Relaxed structures from a DFT study of the reaction SiH2I2* → SiH2I* + I* on Si-terminated TaSi2(10-12) precovered with 7.9 Br per nm²

They can include metastable forms and reference structures, such as a clean host or a free molecule. Learned potentials proposed many of the starting structures, and made any amorphous part.

A slab (Br12Si60Ta27), relaxed in rev-vdW-DF2 with the first 45 atoms held:
99
Lattice="14.3049 0 0 -4.6427 10.6756 0 0 0 25" pbc="T T F"
Si 10.787 1.638 6
Si 6.519 2.264 6.038
Si -0.298 5.197 6
Si 9.74 5.822 6.038
Si 2.923 8.755 6
Si -1.344 9.381 6.038
Si 13.721 0.529 6.488
Si 2.636 4.087 6.488
Si 5.857 7.646 6.488
Ta 8.317 0.564 6.88
Si 4.068 1.101 6.86
Ta 11.538 4.123 6.88
Si 7.289 4.66 6.86
Ta 0.454 7.681 6.88
Si 10.509 8.218 6.86
Ta 0.257 3.004 7.31
Ta 3.478 6.563 7.31
Ta 6.698 10.121 7.31
Ta 1.67 0.107 7.74
Ta 4.891 3.665 7.74
Ta 8.112 7.224 7.74
Si 9.069 3.049 7.759
Si -2.015 6.607 7.759
Si 1.205 10.166 7.759
Si 12.182 1.921 8.132
Si 1.098 5.48 8.132
Si 4.319 9.038 8.132
Si 6.761 2.045 8.581
Si 2.493 2.671 8.62
Si 9.981 5.604 8.581
Si 5.714 6.229 8.62
Si -1.103 9.162 8.581
Si 8.935 9.788 8.62
Si 9.695 0.936 9.069
Si -1.389 4.494 9.069
Si 1.831 8.053 9.069
Si 0.042 1.508 9.442
Si 3.263 5.067 9.442
Si 6.483 8.625 9.442
Ta 4.291 0.971 9.461
Ta 7.512 4.53 9.461
Ta 10.733 8.088 9.461
Ta 10.536 3.411 9.891
Ta -0.548 6.97 9.891
Ta 2.672 10.528 9.891
Ta 11.963 0.518 10.294
Si 5.012 3.459 10.297
Ta 0.864 4.077 10.266
Si 8.272 7.032 10.323
Ta 4.085 7.676 10.331
Si -2.787 10.57 10.343
Si 8.197 2.312 10.672
Si 11.403 5.877 10.703
Si 0.303 9.423 10.701
Si 4.945 10.258 11.127
Si 1.721 6.613 11.21
Si 9.146 9.566 11.226
Si 2.695 2.444 11.266
Si 12.734 3.045 11.309
Si 5.821 6.07 11.31
Si 5.683 1.387 11.655
Si 8.903 4.926 11.69
Si -2.171 8.48 11.799
Ta 0.275 1.384 11.982
Ta 3.474 4.911 12.022
Ta 6.761 8.567 11.951
Si -0.747 5.432 12.144
Si 2.455 8.994 12.077
Si 10.402 1.96 12.2
Ta 6.519 3.797 12.299
Ta 9.773 7.336 12.41
Ta 3.394 0.235 12.457
Ta 7.917 0.818 12.809
Si 1.078 3.79 12.845
Ta 0.113 7.976 12.847
Ta 11.106 4.483 12.87
Si 11.917 0.304 12.983
Si 4.241 2.676 13.213
Si 7.345 6.321 13.179
Si 4.622 9.085 13.184
Si -3.688 9.931 13.218
Si 8.716 3.162 13.493
Si 1.068 10.369 13.587
Si -2.185 6.766 13.734
Si 1.359 5.892 13.907
Br 3.735 6.36 14.248
Si 13.566 1.531 14.274
Br 9.265 8.572 14.767
Br 12.547 3.522 14.949
Br -2.081 10.435 14.992
Si 8.207 0.845 15.275
Br 9.536 4.384 15.267
Br 6.754 6.262 15.41
Br 0.892 8.833 15.438
Br -2.208 6.893 16.038
Br 1.158 5.212 16.108
Br 13.859 0.893 16.425
Br 9.877 0.028 16.533
Br 6.83 1.787 16.774
